Simulation summary

formula	theory	remark	result
NH₂(ads) → NH(ads) + H(ads) on the Ru(0001) surface	harmonic transition-state theory on RPBE//rev-vdW-DF2	-	log10 of the rate constant of the forward reaction in s⁻¹ at 200 °C 6.1; log10 of the rate constant of the forward reaction in s⁻¹ at 300 °C 7.3; log10 of the rate constant of the forward reaction in s⁻¹ at 400 °C 8.2; log10 k_b (s⁻¹ per site, unit coverages) at 300 °C 1.6
decomposition of adsorbed CCHCHCO to adsorbed CHCHC and adsorbed CO on the Ir(211) surface	harmonic transition-state theory on optB88-vdW//rev-vdW-DF2	the same calculation in rev-vdW-DF2 missed its lab check on barriers	log10 of the rate constant of the forward reaction in s⁻¹ at 200 °C 9.5; log10 of the rate constant of the forward reaction in s⁻¹ at 300 °C 10.2; log10 of the rate constant of the forward reaction in s⁻¹ at 400 °C 10.7; log10 k_b (s⁻¹ per site, unit coverages) at 300 °C -1.6
SiH(ads) → H(ads) + Si(ads) on δ-Ni₂Si(100) (Ni-terminated, cell axes b < a < c)	harmonic transition-state theory on r2SCAN+rVV10//rev-vdW-DF2	the same calculation in rev-vdW-DF2 missed its lab check on barriers	log10 of the rate constant of the forward reaction in s⁻¹ at 200 °C 10.7; log10 of the rate constant of the forward reaction in s⁻¹ at 300 °C 11.1; log10 of the rate constant of the forward reaction in s⁻¹ at 400 °C 11.5
surface reaction CH₃CH₂OH* + Cl* ⟶ CH₃CH₂O* + HCl* on the Mo(110) slab	harmonic transition-state theory on r2SCAN+rVV10//rev-vdW-DF2	the same calculation in rev-vdW-DF2 missed its lab check on barriers	log10 of the forward rate coefficient in s⁻¹ per surface site at 200 °C, for unit coverages of the reactants 0.1; log10 of the forward rate coefficient in s⁻¹ per surface site at 300 °C, for unit coverages of the reactants 2.4; log10 of the forward rate coefficient in s⁻¹ per surface site at 400 °C, for unit coverages of the reactants 4.1; log10 k_b (s⁻¹ per site, unit coverages) at 300 °C 8.6
c-C5H5(a) → c-[CCHCHCHCH](a) + H(a) on RuAl(100) (Al-terminated)	harmonic transition-state theory on rev-vdW-DF2	this method missed its lab check on barriers	log10 of the rate constant of the forward reaction in s⁻¹ at 200 °C -3.7; log10 of the rate constant of the forward reaction in s⁻¹ at 300 °C -0.9; log10 of the rate constant of the forward reaction in s⁻¹ at 400 °C 1.0; log10 k_b (s⁻¹ per site, unit coverages) at 300 °C 2.1
surface reaction cyclo[CCH(O)CH₂CH₂CCHCH₂CH₂](ads) → cyclo[CCH(O)CH₂CH₂CCHCH₂CH](ads) + H(ads) on Rh(111)	harmonic transition-state theory on rev-vdW-DF2	this method missed its lab check on barriers	log10 of the rate constant of the forward reaction in s⁻¹ at 200 °C 11.3; log10 of the rate constant of the forward reaction in s⁻¹ at 300 °C 11.6; log10 of the rate constant of the forward reaction in s⁻¹ at 400 °C 11.9; log10 k_b (s⁻¹ per site, unit coverages) at 300 °C 7.0
reaction C6H6* → cyclo[CCHCHCHCHCH]* + H* on Si-terminated tetragonal MoSi2(112)	harmonic transition-state theory on optB88-vdW//rev-vdW-DF2	the same calculation in rev-vdW-DF2 missed its lab check on barriers	log10 of the rate constant of the forward reaction in s⁻¹ at 200 °C 1.9; log10 of the rate constant of the forward reaction in s⁻¹ at 300 °C 4.2; log10 of the rate constant of the forward reaction in s⁻¹ at 400 °C 5.7; log10 k_b (s⁻¹ per site, unit coverages) at 300 °C -1.4; log10 of the reactive sticking coefficient at 300 °C -5.7
decomposition of surface-bound CH₃C(CH₂)CH₃ to CH₃C(CH₂)CH₂* and H* on Ru/Si-terminated CsCl-type RuSi (110)	harmonic transition-state theory on optB88-vdW//rev-vdW-DF2	the same calculation in rev-vdW-DF2 missed its lab check on barriers	log10 of the rate constant of the forward reaction in s⁻¹ at 200 °C 3.5; log10 of the rate constant of the forward reaction in s⁻¹ at 300 °C 5.1; log10 of the rate constant of the forward reaction in s⁻¹ at 400 °C 6.1; log10 k_b (s⁻¹ per site, unit coverages) at 300 °C 5.7; log10 of the reactive sticking coefficient at 300 °C -5.4
C₂H₅_ads → CH₃_ads + CH₂_ads on Mo₂N(001) (β phase, Mo/N surface termination)	harmonic transition-state theory on rev-vdW-DF2	this method missed its lab check on barriers	log10 of the rate constant of the forward reaction in s⁻¹ at 200 °C 2.6; log10 of the rate constant of the forward reaction in s⁻¹ at 300 °C 4.5; log10 of the rate constant of the forward reaction in s⁻¹ at 400 °C 5.8; log10 k_b (s⁻¹ per site, unit coverages) at 300 °C 1.6
reaction TiCpCl3* + H* → TiCl3* + CpH* on Si-terminated C49-TiSi2(021) (axes a < c < b)	harmonic transition-state theory on rev-vdW-DF2	this method missed its lab check on barriers; only an estimate, as no saddle converged	log10 of the forward rate coefficient in s⁻¹ per surface site at 200 °C, for unit coverages of the reactants -0.3; log10 of the forward rate coefficient in s⁻¹ per surface site at 300 °C, for unit coverages of the reactants 2.1; log10 of the forward rate coefficient in s⁻¹ per surface site at 400 °C, for unit coverages of the reactants 3.7